Computed values

[r²SCAN with spin–orbit coupling] La2SrTeO7 (space group P21/c, No. 14): r2SCAN gap with SOC = 3.76 eV
[r²SCAN with spin–orbit coupling] Ba2Sr2Bi2O (space group I4/mmm): r2SCAN gap with SOC = 0.26 eV
[r²SCAN with spin–orbit coupling] LiAgTe (space group F-43m): r2SCAN gap with SOC = 0.58 eV
[r²SCAN with spin–orbit coupling] PtPd3K2Se6 (space group R-3m, No. 166): r2SCAN gap with SOC = 1.07 eV
[r²SCAN with spin–orbit coupling] La2S6O21 (space group P-1, No. 2): r2SCAN gap with SOC = 4.98 eV
[r²SCAN with spin–orbit coupling] C17H14ClNO (space group P21, No. 4): r2SCAN gap with SOC = 3.52 eV
[r²SCAN with spin–orbit coupling] Bi2CaO6 (space group P-31m, No. 162): r2SCAN gap with SOC = 1.65 eV
[r²SCAN with spin–orbit coupling] AgRbCs2Cl4 (space group Cmcm, No. 63): r2SCAN gap with SOC = 3.60 eV